{"formula": "trigonal Ge2Si2IBr", "sg": "P3m1, trigonal", "xc": "HSE", "computed bandgap [eV]": 1.3}
{"formula": "hexagonal BiO2", "sg": "P63/mmc, hexagonal", "xc": "r²SCAN", "crystallographic density Dx [g/cm³]": 3.69, "signed distance to the hull of all other phases (positive above) [meV per atom]": 372, "E_coh [eV atom⁻¹]": 3.35, "density of states at the Fermi level [per eV per atom]": 0.01}
{"formula": "PdSi3P4", "sg": "Pmn21", "xc": "r²SCAN", "crystallographic density Dx [g/cm³]": 3.58, "E_coh [eV atom⁻¹]": 4.21}
{"formula": "SiTe2O8", "sg": "P2", "xc": "HSE", "total magnetic moment per atom [μB per atom]": 0.0}
{"formula": "orthorhombic Mo4N3", "sg": "Imm2, orthorhombic", "xc": "r²SCAN", "electrical resistivity of a square nanowire 8 nm wide at 300 K (r2SCAN, with any SOC correction) [μΩ cm]": 47.9, "τ_Drude (300 K, r2SCAN, SOC-corrected where applicable) [fs]": 5.4, "Ziman resistivity ρe-ph at T = 77 K (r²SCAN plus SOC correction, if any) [μΩ cm]": 5.49, "Drude plasma frequency from r2SCAN, SOC-corrected where applicable [eV]": 4.23, "r2SCAN phonon-limited temperature coefficient of resistivity α at 300 K with any correction for spin-orbit coupling [% per K]": 0.411, "maximum-to-minimum directional resistivity ratio": 2.11}
{"formula": "tetragonal Sc4MgHfOs4", "sg": "P4/mmm, tetragonal", "xc": "r²SCAN", "V/N [A^3/atom]": 18}
{"formula": "rhombohedral NaLiYScSeS3", "sg": "R3m, rhombohedral", "xc": "r²SCAN", "ΔHf [eV atom⁻¹]": -2.0}
{"formula": "Y2ScRu2", "sg": "C2/c", "xc": "GGA-PBEsol", "shear modulus G [GPa]": 34, "Young modulus [GPa]": 91}
{"formula": "Hf3NH3", "sg": "R3m", "xc": "r²SCAN", "ΔHf [eV atom⁻¹]": -0.9}
{"formula": "rhombohedral Gd6BeI12", "sg": "R-3, rhombohedral", "xc": "r²SCAN", "V/N [A^3/atom]": 40}
{"formula": "tetragonal RhGa5", "sg": "I4/mcm, tetragonal", "case": "(001) slab", "xc": "r²SCAN", "work function Φ [eV]": 4.3}
{"formula": "monoclinic TaSe2", "sg": "C2/m, monoclinic", "xc": "r²SCAN", "ratio of the two largest principal plasma energies (smaller/larger)": 0.48, "solar-weighted absorptance of a planar surface [%]": 57, "visible light transmittance of a film 10 nm thick [%]": 45, "LSPR quality factor −ε′/ε″ (λ = 633 nm)": 0.00, "optical reflectivity at a wavelength of 633 nm [%]": 45, "polarization-dependent reflectance difference (633 nm) [points]": 30}
{"formula": "NiAs-type AlP", "xc": "r²SCAN", "shear modulus G [GPa]": 57, "Young modulus [GPa]": 146}
{"formula": "orthorhombic (ClF2)(BF4)", "sg": "Amm2, orthorhombic", "case": "(010) slab", "xc": "r2SCAN+rVV10", "surface energy γ [J/m2]": 0.1}
{"formula": "tetragonal HgZnSnTe4", "sg": "I-4, tetragonal", "xc": "r2SCAN+rVV10", "crystallographic density Dx [g/cm³]": 6.37, "signed distance to the hull of all other phases (positive above) [meV per atom]": 18, "E_coh [eV atom⁻¹]": 2.54}
{"formula": "tetragonal ZnMnS2", "sg": "I-42d, tetragonal", "xc": "r²SCAN", "crystallographic density Dx [g/cm³]": 3.74, "signed distance to the hull of all other phases (positive above) [meV per atom]": 10, "E_coh [eV atom⁻¹]": 3.69}